DFT results

Ba2BiSbO6 in R-3, +1% biaxial (0001) strain at constant perpendicular cell length; DFT-HSE06; theoretical smallest direct gap: 3.926 eV; median energy of the optical transitions: 8.833 eV; energy relative to the unstrained cell: 2.702 meV/atom; mean in-plane stress, positive in tension: 3.033 GPa